First-principles data

crystal & case & theory & remark & C_Q (e²qQ/h) of ¹¹⁵In [MHz] & asymmetry parameter η of the electric field gradient tensor \\
\hline
amorphous InGaZnO_x (In/Ga/Zn molar ratio 3/1/2) & In atom (with a share of the trapped electrons; neighbours O at 2.15, 2.21, 2.21 and 2.25 Å; nearest metal In at 3.01 Å; 1.31 Å from the defect) at an O vacancy (charge 0; the missing O was bonded to 3 In; nearest metals In at 1.3 Å, In at 1.9 Å, In at 2.6 Å, In at 3.6 Å and Zn at 3.8 Å) & DFT (r2SCAN) & such values missed their lab check, which had only other elements; a learned potential made the glass & 110 & 0.57 \\